We ran DFT-PBEsol on CoZrN2Cl (F222) ((001) in-plane biaxial strain of +2.4%) and found that its DOS within ~0.4 eV of E_F is 0.570 states/eV per atom, its max. atomic spin moment m_s is 1.729 μB and its average in-plane stress (tensile positive) is 2.780 GPa.
When NbMoPt4Si6 (Pm) (-1.5% uniaxial deformation along [010]) is calculated with DFT-PBE, the DOS within ~0.4 eV of E_F is 0.237 states/eV per atom, the strain energy E_s is 2.045 meV atom⁻¹ and the applied uniaxial stress (σ > 0 for tension) is -2.901 GPa.